Q: What does r2SCAN give for CoSb6Te2 [P-62m]?
A: The lowest Γ-point phonon frequency excluding acoustic modes (imaginary reported as negative) is -80.65 cm⁻¹.

Task: estimate the PET-MAD-S 1.6 (machine-learned potential) result for NaGa3Al [P6/mmm].
Answer: ΔHf -0.01 eV per atom